Calculated properties

Q: What does HSE06 hybrid DFT give for HfCoAs in Pnma, #62?
A: The calculated Eg (with SOC) is 0.00 eV.

Q: What does r2SCAN meta-GGA give for HfAl2Ge in I4/mmm?
A: The calculated Eg (with SOC) is 0.00 eV.

Task: estimate the r2SCAN+rVV10 result for K3Pu2ZrSe6 in C2/m, #12.
Answer: calculated Eg (with SOC) 0.00 eV

Task: estimate the r2SCAN meta-GGA result for La6PtAg in I4/mmm, #139.
Answer: calculated Eg (with SOC) 0.00 eV